Simulation summary

CH/NiSi2(111) adlayer system with Si termination, in-plane cell area 1.15 nm² / r2SCAN+rVV10//rev-vdW-DF2 (remark: not checked against measurements; the surface itself rearranges; may be far too high, as forms that rebuild the surface were set aside) / mean formation energy per adsorbate (7.8 per nm², against CH4(g) and H2(g)) 1.76 eV
an adlayer of atomic H on Al-terminated Al3Ti(110), 1.4 nm² cell / optB88-vdW//rev-vdW-DF2 (remark: not checked against measurements; the surface itself rearranges) / mean formation energy per adsorbate (23.6 per nm², against H2(g)) -0.07 eV
Si-covered CoSi(100) surface with Co/Si termination (atomic Si adlayer), in-plane cell area 1.17 nm² / r2SCAN+rVV10//rev-vdW-DF2 (remark: not checked against measurements; the slab's lower magnetic state isn't used) / mean formation energy per adsorbate (0.9 per nm², against SiH4(g) and H2(g)) -0.26 eV / mean formation energy per adsorbate (2.6 per nm², against SiH4(g) and H2(g)) -0.39 eV / mean formation energy per adsorbate (12.8 per nm², against SiH4(g) and H2(g)) -0.38 eV / mean formation energy per adsorbate (13.7 per nm², against SiH4(g) and H2(g)) -0.35 eV / mean formation energy per adsorbate (15.4 per nm², against SiH4(g) and H2(g)) -0.28 eV
adlayer of Cp on Al-terminated γ-TiAl(110), in-plane cell area 1.83 nm² / rev-vdW-DF2 (remark: not checked against measurements) / mean formation energy per adsorbate (0.5 per nm², against CH4(g) and H2(g)) 5.29 eV / mean formation energy per adsorbate (1.1 per nm², against CH4(g) and H2(g)) 5.28 eV / mean formation energy per adsorbate (1.6 per nm², against CH4(g) and H2(g)) 5.28 eV / mean formation energy per adsorbate (2.2 per nm², against CH4(g) and H2(g)) 5.27 eV / mean formation energy per adsorbate (2.7 per nm², against CH4(g) and H2(g)) 5.43 eV / mean formation energy per adsorbate (3.3 per nm², against CH4(g) and H2(g)) 5.51 eV
an adlayer of atomic I on Si-terminated IrSi(011) (axes b < a < c), 1.57 nm² cell / RPBE//rev-vdW-DF2 (remark: not checked against measurements) / mean formation energy per adsorbate (10.2 per nm², against I2(g)) -0.33 eV
an adlayer of NH on Ru(10-11), 0.93 nm² cell / RPBE//rev-vdW-DF2 (remark: at best metastable in rev-vdW-DF2; lies above a mixture of thinner and denser layers in rev-vdW-DF2) / mean formation energy per adsorbate (14.0 per nm², against NH3(g) and H2(g)) 0.64 eV
an adlayer of SiH3 on Si-terminated NbSi2(10-12), 1.53 nm² cell / RPBE//rev-vdW-DF2 (remark: not checked against measurements; the surface itself rearranges; at best metastable in rev-vdW-DF2) / mean formation energy per adsorbate (8.5 per nm², against SiH4(g) and H2(g)) 0.22 eV
an adlayer of atomic N on Rh(211), 1.07 nm² cell / r2SCAN+rVV10//rev-vdW-DF2 (remark: the surface itself rearranges; may be far too high, as forms that rebuild the surface were set aside; the slab's lower magnetic state isn't used) / mean formation energy per adsorbate (15.0 per nm², against N2(g)) 0.40 eV
layer of F(ads) on Si-terminated C49-TiSi2(021) (axis convention a < c < b), in-plane cell area 1.36 nm² / RPBE//rev-vdW-DF2 (remark: not checked against measurements; the surface itself rearranges) / mean formation energy per adsorbate (9.6 per nm², against F2(g)) -3.73 eV / mean formation energy per adsorbate (11.1 per nm², against F2(g)) -3.72 eV
adlayer of acac on Si-terminated CoSi2(111), 1.12 nm² cell, acac: acetylacetonate / rev-vdW-DF2 (remark: not checked against measurements) / mean formation energy per adsorbate (0.9 per nm², against CH4(g), H2O(g) and H2(g)) 4.32 eV / mean formation energy per adsorbate (1.8 per nm², against CH4(g), H2O(g) and H2(g)) 4.32 eV / mean formation energy per adsorbate (2.7 per nm², against CH4(g), H2O(g) and H2(g)) 4.41 eV
surface-bound HCOO on the (111) facet of copper, in-plane cell area 0.9 nm² / rev-vdW-DF2 / mean formation energy per adsorbate (1.1 per nm², against H2O(g), CH4(g) and H2(g)) 1.38 eV / mean formation energy per adsorbate (2.2 per nm², against H2O(g), CH4(g) and H2(g)) 1.36 eV / mean formation energy per adsorbate (3.3 per nm², against H2O(g), CH4(g) and H2(g)) 1.35 eV / mean formation energy per adsorbate (4.4 per nm², against H2O(g), CH4(g) and H2(g)) 1.36 eV / mean formation energy per adsorbate (5.5 per nm², against H2O(g), CH4(g) and H2(g)) 1.38 eV / mean formation energy per adsorbate (6.7 per nm², against H2O(g), CH4(g) and H2(g)) 1.41 eV
atomic I adlayer on N-terminated ε-TaN(10-11), in-plane cell area 1.12 nm² / optB88-vdW//rev-vdW-DF2 (remark: not checked against measurements) / mean formation energy per adsorbate (0.9 per nm², against I2(g)) -2.72 eV / mean formation energy per adsorbate (1.8 per nm², against I2(g)) -2.74 eV / mean formation energy per adsorbate (2.7 per nm², against I2(g)) -2.74 eV / mean formation energy per adsorbate (3.6 per nm², against I2(g)) -2.75 eV / mean formation energy per adsorbate (4.5 per nm², against I2(g)) -2.44 eV / mean formation energy per adsorbate (5.4 per nm², against I2(g)) -2.23 eV